Computed values

optB88-vdW//r²SCAN+rVV10 gives the reaction O-H* + Hf(NMe2)4 → O-Hf(NMe2)3* + HNMe2 (Hf(NMe2)4 = tetrakis(dimethylamido)hafnium) at a full inhibitor layer of HCOOH (bound by HCOOH + OH* → CHO2* + H2O; 6.7 per nm²), less one molecule per cell, on amorphous HfO2 with 6.7 OH per nm² (1.19 nm² cell) (remark: not checked against measurements; one patch of a glass that a learned potential made; other bonds change too; the inhibitors move aside, over an unknown barrier) a ΔE_rxn (separated reactants → adsorbed products) of -1.46 eV and a net reaction energy with reactants and products at infinite separation of -0.94 eV. RPBE//r²SCAN+rVV10 gives the reaction C7H18NSi* + H2O → SiMe3(NEt2) + OH* at a full inhibitor layer of (diethylamino)trimethylsilane (bound by SiMe3(NEt2) → SiC7H18N* + ½ H2; 1.9 per nm²) on bare Ru(0001) (1.57 nm² cell) (remark: r2SCAN+rVV10 missed its lab check on layers' densities and losses; other bonds change too) a net reaction energy with reactants and products at infinite separation of -0.95 eV and a by-product desorption energy of -1.03 eV. optB88-vdW//r²SCAN+rVV10 gives the reaction Ru(PhEt)(Et-chd) → Ru(PhEt)* + Et-chd (with further changes of bonds; Ru(PhEt)(Et-chd) = (1-ethyl-1,4-cyclohexadiene)(ethylbenzene)ruthenium) on TiN(111), with a full layer of O in the places of the next N, and H on one O in three (0.93 nm² cell) (remark: not checked against measurements; other bonds change too) a net reaction energy with reactants and products at infinite separation of 0.21 eV. ωB97M-V//r²SCAN+rVV10 gives the reaction O-H* + SiH(NMe2)3 → O-SiH(NMe2)2* + HNMe2 (SiH(NMe2)3 = tris(dimethylamino)silane) on methylated amorphous SiO2 as a model for SiOCH, with 2.8 Si–CH3 nm⁻² and 1.4 OH nm⁻² (1.45 nm² surface unit cell) (remark: not checked against measurements; one patch of a glass that a learned potential made; the slab may have a lower form) a ΔE_rxn (separated reactants → adsorbed products) of -1.45 eV and a by-product desorption energy of 0.39 eV.